First-principles data

1. Ba4Sr4Ca5 [I4/m]: DFT (r2SCAN) shear modulus 5.2 GPa, elastic modulus 13.6 GPa, Poisson ratio (ν) 0.31, theoretical density 2.59 g cm⁻³, bulk modulus (K) 12.0 GPa, A^U 4.7
2. Ni3RhB2 [C2/m]: DFT (r2SCAN) EFG Vzz (Rh) -1.19 ×10²¹ V/m², quadrupole asymmetry parameter for rhodium 0.00
3. Sc3Rh2Si4 [Pnma]: DFT (r2SCAN) Drude plasma frequency 1.98 eV, root mean square (RMS) electron velocity on the Fermi surface 2.41 ×10⁵ m/s, resistivity–mean free path product (ρλ) 34.0 ×10⁻¹⁶ Ω m², lowest free-carrier plasma energy 1.33 eV, largest principal plasma frequency 2.79 eV, resistivity–mean free path product along the best axis 19.2 ×10⁻¹⁶ Ω m²
4. MnInTeO6 [Pc]: r2SCAN+U mean Mn Bader volume 8.0 Å^3, mean In Bader volume 11.3 Å^3, mean Te Bader volume 8.6 Å^3, mean O Bader volume 12.7 Å^3
5. Na2CuRhCl6 [R3]: DFT (r2SCAN) m* of holes parallel to the (001) plane 1.7 mₑ, hole effective mass along the c axis 2.3 mₑ
6. Y4RhIn3 [P4/mmm]: DFT (r2SCAN) wavelength of the dip in R(λ) 570 nm, minimum reflectance of the dip 49 %
7. Cu5AuZn4 [P4/mmm]: DFT (r2SCAN) shear modulus 33.2 GPa, elastic modulus 92.3 GPa, Poisson ratio (ν) 0.39, theoretical density 10 g cm⁻³, bulk modulus (K) 140 GPa, A^U 24
8. SrIrVO6 [C2]: DFT (r2SCAN) maximum sphere-projected spin moment 0.73 Bohr magnetons
9. Zn2(O2)F4 [C2/m]: hybrid DFT (HSE06) theoretical Eg (direct) 4.82 eV
10. MnRuPdAl [F-43m]: DFT (r2SCAN) imaginary part of the interband dielectric function at 3 eV 16, imaginary part of the interband dielectric function at 5 eV 6.9
11. LaYCu2Bi4 [P4mm]: r2SCAN+rVV10 Drude plasma frequency 5.01 eV, root mean square (RMS) electron velocity on the Fermi surface 9.31 ×10⁵ m/s, resistivity–mean free path product (ρλ) 20.3 ×10⁻¹⁶ Ω m², lowest free-carrier plasma energy 2.47 eV, largest principal plasma frequency 5.88 eV, resistivity–mean free path product along the best axis 15.4 ×10⁻¹⁶ Ω m²
12. C4H14F5N2Sc [Ibam]: r2SCAN+rVV10 2p orbital population per C atom (occupied states) 3.1, C 2p-band center vs. VBM (occupied states) -2.96 eV, 2p orbital population per F atom (occupied states) 5.6, F 2p-band center vs. VBM (occupied states) -1.12 eV